Calculated properties

When NdTe(100) (Fm-3m)/TaN(100) (Fm-3m) is calculated with r2SCAN+rVV10, the interfacial work of separation is 1.11 J/m², the shortest distance across the interface is 2.46 angstrom and the contact potential across the interface is 0.317 eV.
When a Na(110)/BaF<sub>2</sub>(111) stack is calculated with r2SCAN+rVV10 (remark: this method failed a lab check: a work of adhesion's change between two substrates), the interfacial work of separation is 0.260 J/m², the adhesion energy W<sub>ad</sub> (capped at twice the metal's surface energy) is 0.262 J/m² and the contact angle is 90.1 degrees.
We ran r2SCAN+rVV10 on SrZnO<sub>2</sub>(100) (Pnma)/La<sub>2</sub>O<sub>3</sub>(0001) (P-3m1), lattice match 2 and found that its interfacial work of separation is 0.791 J/m², its shortest distance across the interface is 2.04 angstrom and its interface dipole potential is 0.0826 eV.
When F-43m GaP(110) on Fd-3m Si(110), fit 2 is calculated with r2SCAN+rVV10, the interfacial work of separation is 2.05 J/m², the shortest distance across the interface is 2.29 angstrom and the interface dipole potential is -0.193 eV.
We ran r2SCAN+rVV10 on HfSi<sub>2</sub>(010) (Cmcm)/TiSi<sub>2</sub>(010) (Cmcm) and found that its interfacial work of separation is 4.98 J/m², its shortest distance across the interface is 2.64 angstrom and its contact potential across the interface is -0.0813 eV.
When Cmc21 Si2N2O(110) on R-3c TeO3(01-12) is calculated with r2SCAN+rVV10, the interfacial work of separation is 2.68 J/m², the shortest distance across the interface is 1.44 angstrom and the interface dipole potential is -2.75 eV.
We ran r2SCAN+rVV10 on HfO<sub>2</sub>(111) (Fm-3m)/FeAs<sub>2</sub>(001) (Pnnm) and found that its interfacial work of separation is 0.882 J/m², its shortest distance across the interface is 1.96 angstrom and its interface dipole potential is -0.141 eV.
We ran r2SCAN+rVV10 on Ta<sub>2</sub>AlC(0001) (P6<sub>3</sub>/mmc)/Sm(0001) (P6<sub>3</sub>/mmc) and found that its interfacial work of separation is 3.20 J/m², its shortest distance across the interface is 3.05 angstrom and its contact potential across the interface is 1.70 eV.
When RbO(001) (Immm)/TiO<sub>2</sub>(110) (P4<sub>2</sub>/mnm), lattice match 3 is calculated with r2SCAN+rVV10, the interfacial work of separation is 0.574 J/m², the shortest distance across the interface is 2.87 angstrom and the interface dipole potential is -3.89 eV.
We ran r2SCAN+rVV10 on Cmcm NbB(001) on P21/m MoTe2(001) and found that its interfacial work of separation is 1.23 J/m², its shortest distance across the interface is 2.72 angstrom and its contact potential across the interface is -1.27 eV.
When Cmc21 Si2N2O(110) on P42/mnm TiO2(110) is calculated with r2SCAN+rVV10, the interfacial work of separation is 1.47 J/m², the shortest distance across the interface is 1.65 angstrom and the interface dipole potential is 1.11 eV.
We ran r2SCAN+rVV10 on ZrO<sub>2</sub>(110) (Fm-3m)/BaSnO<sub>3</sub>(110) (Pm-3m) and found that its interfacial work of separation is 1.75 J/m², its shortest distance across the interface is 1.98 angstrom and its interface dipole potential is -0.614 eV.